PET-OMat-S+D3(BJ) (machine-learned potential) predicts that Sr2BiSbV2O10 (space group P1) has a compression modulus of 39 GPa.
DFT-PBEsol gives MgSc2Zn (space group Fm-3m) a compression modulus of 65 GPa.
DFT (r2SCAN) predicts that Be2SbN3 (space group Cmc21) has a compression modulus of 174 GPa.
hybrid DFT (HSE06) gives Sr3Pt (space group P6322) a compression modulus of 20 GPa.
PET-OMAD-S (machine-learned potential) gives HfZr2Rh3 (space group Immm) a compression modulus of 169 GPa.
GFN1-xTB (tight binding) gives Pb8S2Te5Se (space group P2/m) a compression modulus of 101 GPa.
DFT-PBEsol predicts that IrCo3Ni (space group Cm) has a compression modulus of 251 GPa.
PET-OMat-S (machine-learned potential) gives HfZrTa2Sn2 (space group Fmm2) a compression modulus of 130 GPa.
DFT-PBEsol gives CoNiCu2 (space group P2/m) a compression modulus of 198 GPa.
DFT-PBEsol predicts that Mg2LaPt (space group Cmcm) has a compression modulus of 66 GPa.
DFT (r2SCAN) gives ZnGa2S2Te2 (space group P1) a compression modulus of 43 GPa.
SevenNet-0 (machine-learned potential) predicts that Ba2CaRuO6 (space group Fm-3m) (remark: not the ground state) has a compression modulus of 101 GPa.
MACE-MPA-0 (machine-learned potential) gives Ti4Nb3 (space group I4/mmm) (remark: doubtful: it relaxed to a cell whose proportions differ from the given one's by over 8%) a compression modulus of 97 GPa.
MACE-MPA-0 (machine-learned potential) predicts that LaPtGa2 (space group Cmcm) has a compression modulus of 80 GPa.
SevenNet-0 (machine-learned potential) predicts that MnCo3Ga2 (space group Cmmm) has a compression modulus of 186 GPa.
PBE0+SOC predicts that In2CS (space group P-4m2) has a compression modulus of 90 GPa.
DFT (r2SCAN) predicts that C4N2H12Cl (space group P21/c) has a compression modulus of 13 GPa.
MACE-MPA-0 (machine-learned potential) predicts that Sr2NiRu3Ge4 (space group C222) has a compression modulus of 78 GPa.
PET-OMAD-S (machine-learned potential) gives CaSnN2 (space group R-3m) a compression modulus of 149 GPa.
SevenNet-0 (machine-learned potential) predicts that Cu3Ta2O8 (space group P-1) (remark: not the ground state) has a compression modulus of 78 GPa.
PET-OMat-S (machine-learned potential) predicts that CsRb3Pt2Bi4 (space group Amm2) has a compression modulus of 14 GPa.
DFT-PBEsol predicts that Ti5In (space group Cmmm) has a compression modulus of 116 GPa.
DFT-PBEsol predicts that TiCo2Al3 (space group P4/mmm) has a compression modulus of 159 GPa.
PET-OMAD-S (machine-learned potential) predicts that Ta2MoZnGa (space group Pmc21) has a compression modulus of 198 GPa.
DFT-PBEsol gives KNa2Au3As2 (space group R-3m) a compression modulus of 35 GPa.
DFT-PBEsol predicts that W2TiSiC4 (space group P3m1) has a compression modulus of 219 GPa.
MACE-MPA-0 (machine-learned potential) predicts that AgIn4Bi (space group Pm) has a compression modulus of 37 GPa.
hybrid DFT (HSE06) gives Cs2Rb2AgAuP2 (space group C2) a compression modulus of 19 GPa.
MACE-MPA-0 (machine-learned potential) predicts that KScSeS (space group C2/m) has a compression modulus of 42 GPa.
DFT (r2SCAN) predicts that Zr2RuRh (space group Amm2) has a compression modulus of 178 GPa.
DFT-PBEsol predicts that CdZn2STe2 (space group I-4m2) has a compression modulus of 53 GPa.
SevenNet-0 (machine-learned potential) predicts that CrZn8 (space group I4/mmm) has a compression modulus of 69 GPa.